DFT results

Formula & System & Theory & Minimum W–P distance between central atom and ligand [Å] & Maximum W–P distance (central atom to ligand) [Å] & Narrowest P–W–P angle [°] & Largest P–W–P bond angle [°] \\
\hline
gaseous W(PF3)4⁺ & doublet, cation of: tetrakis(trifluorophosphine)tungsten & ωB97X-D3(BJ) & 2.299 & 2.389 & 86 & 178 \\